1. gaseous GaMe2(NMe3), name: dimethyl(trimethylamine)gallium: ωB97M-V//ωB97X-D3(BJ) rms radius of the added electron's orbital at the anion equilibrium geometry 2.2 angstrom
2. gaseous RuI2(CO)3, name: tricarbonyldiiodoruthenium: ωB97M-V//ωB97X-D3(BJ) rms radius of the added electron's orbital at the anion equilibrium geometry 2.0 angstrom
3. gaseous BCl2(NCO), name: dichloro(isocyanato)borane: ωB97M-V//ωB97X-D3(BJ) rms radius of the added electron's orbital at the anion equilibrium geometry 2.0 angstrom
4. gaseous SiF3(OPh), name: trifluoro(phenoxy)silane: ωB97M-V//ωB97X-D3(BJ) (remark: the ion is at best metastable) rms radius of the added electron's orbital at the anion equilibrium geometry 1.8 angstrom
5. gaseous Mo(PF3)3, name: tris(trifluorophosphine)molybdenum: ωB97M-V//ωB97X-D3(BJ) rms radius of the added electron's orbital at the anion equilibrium geometry 2.0 angstrom
6. gaseous IrH(CO)4, name: tetracarbonylhydridoiridium: ωB97M-V//ωB97X-D3(BJ) rms radius of the added electron's orbital at the anion equilibrium geometry 2.1 angstrom
7. gaseous Ge(SiH3)4, name: tetrakis(silyl)germane: ωB97M-V//ωB97X-D3(BJ) rms radius of the added electron's orbital at the anion equilibrium geometry 2.8 angstrom
8. gaseous GaMe(OSiMe3), name: methyl(trimethylsiloxo)gallium: ωB97M-V//ωB97X-D3(BJ) rms radius of the added electron's orbital at the anion equilibrium geometry 2.1 angstrom
9. gaseous InMe2(NC4H8), name: dimethyl(pyrrolidino)indium: ωB97M-V//ωB97X-D3(BJ) rms radius of the added electron's orbital at the anion equilibrium geometry 2.4 angstrom
10. gaseous SiMe2(OSiH3), name: dimethyl(siloxo)silicon: ωB97M-V//ωB97X-D3(BJ) rms radius of the added electron's orbital at the anion equilibrium geometry 1.9 angstrom
11. gaseous GaMe2F, name: fluorodimethylgallium: ωB97M-V//ωB97X-D3(BJ) rms radius of the added electron's orbital at the anion equilibrium geometry 2.2 angstrom
12. gaseous Mo(MeCp)(NO), name: (methylcyclopentadienyl)(nitrosyl)molybdenum: ωB97M-V//ωB97X-D3(BJ) rms radius of the added electron's orbital at the anion equilibrium geometry 2.1 angstrom
13. gaseous AlMe(iBu), name: isobutyl(methyl)aluminium: ωB97M-V//ωB97X-D3(BJ) rms radius of the added electron's orbital at the anion equilibrium geometry 2.2 angstrom
14. gaseous MoCl(NCMe), name: (acetonitrile)chloromolybdenum: ωB97M-V//ωB97X-D3(BJ) (remark: spin-contaminated) rms radius of the added electron's orbital at the anion equilibrium geometry 1.9 angstrom
15. gaseous IrMe(CO)2, name: dicarbonyl(methyl)iridium: ωB97M-V//ωB97X-D3(BJ) rms radius of the added electron's orbital at the anion equilibrium geometry 1.9 angstrom
16. gaseous AlEt2, name: diethylaluminium: ωB97M-V//ωB97X-D3(BJ) rms radius of the added electron's orbital at the anion equilibrium geometry 2.2 angstrom
17. gaseous InMe2(OMe), name: methoxodimethylindium: ωB97M-V//ωB97X-D3(BJ) rms radius of the added electron's orbital at the anion equilibrium geometry 2.3 angstrom
18. gaseous MoCp(NO), name: (cyclopentadienyl)(nitrosyl)molybdenum: ωB97M-V//ωB97X-D3(BJ) rms radius of the added electron's orbital at the anion equilibrium geometry 2.1 angstrom
19. gaseous SiMe2(OSiMe3), name: dimethyl(trimethylsiloxo)silicon: ωB97M-V//ωB97X-D3(BJ) rms radius of the added electron's orbital at the anion equilibrium geometry 1.9 angstrom